monoclinic zirconia (P2<sub>1</sub>/c), Ga-on-Zr substitution complexed with a N-on-O substitution (Ga<sub>Zr</sub>–N<sub>O</sub>), charge +1, spin 1/2, on the O site with 3 Zr at a mean 2.09 Å, about C1 symmetry, nucleus: Zr with 7 O at 2.02 to 2.37 Å, 3.29 Å from the atom with the most spin by DFT-HSE06 (remark: this charge is never the stable one; the isotropic part is numerically unsure by about 3 MHz; the isotropic part lacks core polarization) -> isotropic ⁹¹Zr hyperfine coupling a -8.72 MHz
HfZrO4 (Pc), Ta on Hf's site, polar orthorhombic phase, Hf and Zr in alternate (001) planes, charge 0, spin 1/2, about C1 symmetry, nucleus: Zr with 7 O at 2.04 to 2.26 Å, 3.46 Å from the atom with the most spin by DD-PBE0 on HSE06 geometries (remark: hardly checked against measurements for such a metal; the isotropic part is numerically unsure by about 3 MHz; the isotropic part lacks core polarization) -> isotropic ⁹¹Zr hyperfine coupling a -7.77 MHz
alpha-quartz silica (P3<sub>2</sub>21), Hf-on-Si substitution complexed with a Zr-on-Si substitution (Hf<sub>Si</sub>–Zr<sub>Si</sub>), charge +1, spin 1/2, about C1 symmetry, nucleus: Zr with 6 O at 1.90 to 2.82 Å, part of the defect, 2.19 Å from the atom with the most spin by DD-PBE0 on HSE06 geometries (remark: the isotropic part is numerically unsure by about 3 MHz; the isotropic part lacks core polarization) -> isotropic ⁹¹Zr hyperfine coupling a 18.2 MHz
ferroelectric orthorhombic hafnium oxide, Ta-on-Hf substitution complexed with a Zr-on-Hf substitution (Ta<sub>Hf</sub>–Zr<sub>Hf</sub>), charge -1, spin 1, about C1 symmetry, nucleus: Zr with 7 O at 2.06 to 2.32 Å, part of the defect, 3.34 Å from the atom with the most spin by r²SCAN on HSE06 geometries (remark: hardly checked against measurements for such a metal; the isotropic part is numerically unsure by about 3 MHz; the electron may be partly the host's own; the isotropic part lacks core polarization; in a test radical the isotropic part was over 25% off the all-electron value) -> isotropic ⁹¹Zr hyperfine coupling a 7.13 MHz
alpha-Al2O3 (R-3c), Y on Al's site next to Zr on Al's site, charge 0, spin 1/2, about C3 symmetry, nucleus: Zr with 6 O at 2.05 to 2.16 Å, part of the defect and with the most spin by DD-PBE0 on HSE06 geometries (remark: hardly checked against measurements for such a metal; much of the isotropic part may be the PAW potential's error; the isotropic part is numerically unsure by about 3 MHz; the orbital term is left out, and may be large; the isotropic part lacks core polarization) -> isotropic ⁹¹Zr hyperfine coupling a 87.9 MHz
zircon-type ZrSiO<sub>4</sub>, N-on-O substitution complexed with an O vacancy (N<sub>O</sub>–V<sub>O</sub>), charge +2, spin 1/2, about Cs symmetry, nucleus: Zr with 6 O at 2.05 to 2.33 Å and 1 N at 2.23 Å, 2.23 Å from the atom with the most spin by DFT-HSE06 (remark: the isotropic part is numerically unsure by about 3 MHz; the isotropic part lacks core polarization) -> isotropic ⁹¹Zr hyperfine coupling a 14.9 MHz
wurtzite AlN (P63mc), O on N's site next to Zr on Al's site, charge +1, spin 1/2, about Cs symmetry, nucleus: Zr with 4 N at 2.04 to 2.69 Å and 1 O at 2.20 Å, part of the defect and with the most spin by DFT-HSE06 (remark: hardly checked against measurements for such a metal; much of the isotropic part may be the PAW potential's error; the isotropic part is numerically unsure by about 3 MHz; the orbital term is left out, and may be large; the isotropic part lacks core polarization) -> isotropic ⁹¹Zr hyperfine coupling a 101 MHz